Computed values

crystal; space group; case; theory; remark; highest Γ-point phonon frequency [cm^-1]
hexagonal Pd2Ge; P-62m; +5.4% shear strain between [0001] and [11-20]; r2SCAN; without LO-TO splitting; 250
hexagonal WC; P-6m2; +1.5% biaxial strain in the (11-20) plane; HSE06; without LO-TO splitting; 629
MgZr2O5; Cmcm; -; PBEsol; without LO-TO splitting; 715
chalcopyrite MgGeP2; -; +2.4% uniaxial strain along [001]; r²SCAN+D3(BJ); without LO-TO splitting; 396
CdAgRhH6; F-43m; -; PBEsol; without LO-TO splitting; 1937
TiV2MoO6; R3; +2.4% biaxial strain in the (11-20) plane, other dimensions held; r2SCAN; "doubtful; without LO-TO splitting"; 616
LaLuZrGa2; I-4m2; at 8 GPa; PBEsol; without LO-TO splitting; 258
CaZn3SeTe3; R3m; -1.6% biaxial strain in the (0001) plane; PBEsol; without LO-TO splitting; 239
Mg2HgZnTe4; Pmm2; +1.6% biaxial strain in the (100) plane; r²SCAN+D3(BJ); without LO-TO splitting; 263
Na4BaSb2; R-3m; -; PET-OMat-S+D3(BJ) (machine-learned potential); without LO-TO splitting; 204
MnVF6; R-3; -; PBEsol; without LO-TO splitting; 514
Pb2Sn2HgTe5; Cm; -; r2SCAN; without LO-TO splitting; 171